DFT results

NiSi2 (space group Fm-3m, cubic), randomly distributed C_Si substitutional defects, 2.9 per 100 lattice sites, or 4% of the Si sites | DFT-PBEsol | Fermi-level DOS per atom 0.27 states/(eV atom)